First-principles data

Pt2CuSn in P4/mmm by r²SCAN -> density 15.28 g/cm³, energy above competing phases 60 meV/atom, cohesive energy 4.97 eV/atom, states at Fermi level 0.29 per eV per atom
InBiTe3 in P2_1/m by r²SCAN+rVV10 -> density 6.01 g/cm³, energy above competing phases 109 meV/atom, cohesive energy 2.78 eV/atom
Ni28Si42N in P1, no spin by r²SCAN -> density 5.20 g/cm³, cohesive energy 5.02 eV/atom, states at Fermi level 0.266 per eV per atom
Bi7Cs3Se12 in Cm by r²SCAN -> density 6.26 g/cm³, energy above competing phases 2 meV/atom, cohesive energy 2.92 eV/atom
Al31BiN32 in P-43m by r²SCAN -> density 3.63 g/cm³, energy above competing phases 95 meV/atom, cohesive energy 5.66 eV/atom
pyrochlore Pt2Tl2O7, no spin by r²SCAN -> density 11.44 g/cm³, cohesive energy 4.07 eV/atom
LaPd2Sb2 in P4/nmm by r²SCAN -> density 8.60 g/cm³, energy above competing phases -16 meV/atom, cohesive energy 4.40 eV/atom, states at Fermi level 0.35 per eV per atom
W3B2 in Cmmm by r²SCAN -> density 16.59 g/cm³, cohesive energy 7.55 eV/atom, states at Fermi level 0.38 per eV per atom